First-principles data

monoclinic ordered Mg0.25Zn0.75S (Pm, no. 6), As atom occupying a S lattice site (As(S)) (site 1 of 4), 1 out of 16; DFT (LDA); total magnetization of the cell 1 μB; largest single-site spin moment (m_max) 0.504 μB
Ge2Sc2Te5 (P-3m1), neutral Te interstitial, 36-atom cell; rVV10 (remark: doubtful: the moment doesn't fit the electron count, so bands are partly filled on this k-mesh); total magnetization of the cell 0.653 μB; largest single-site spin moment (m_max) 0.140 μB
rhombohedral AlSc3YN5 (R3m, no. 160), C atom occupying a N lattice site (C(N)) (site 1 of 5), 1 out of 15; DFT-PBE (remark: doubtful: the moment doesn't fit the electron count, so bands are partly filled on this k-mesh); total magnetization of the cell 0.688 μB; largest single-site spin moment (m_max) 0.255 μB
trigonal PdNa2C2 (P-3m1, no. 164), neutral C vacancy (V(C)), calculated in a cell of 30 atoms; DFT-r2SCAN; total magnetization of the cell 1.999 μB; largest single-site spin moment (m_max) 0.502 μB
triclinic Ru7CoGe4Si4 (P1, no. 1), two solute atoms far from each other; PBE+rVV10L; total magnetization of the cell 2.002 μB; largest single-site spin moment (m_max) 0.799 μB
Mo2SeTe3 (P3m1), neutral Te vacancy (site 2 of 6), 36-atom cell; HSE06@PBE; total magnetization of the cell 2 μB; largest single-site spin moment (m_max) 0.586 μB
ScBiSTe2, Zn atom occupying a Sc lattice site (Zn(Sc)) in a sheet, 25% Zn-doped; DFT-r2SCAN (remark: doubtful: the moment doesn't fit the electron count, so bands are partly filled on this k-mesh); total magnetization of the cell 0.556 μB; largest single-site spin moment (m_max) 0.080 μB
orthorhombic Ti2ZrBa3O9 (Amm2, no. 38), neutral Ba vacancy (V(Ba)) (site 1 of 2), calculated in a cell of 30 atoms; MS2; total magnetization of the cell 2 μB; largest single-site spin moment (m_max) 0.235 μB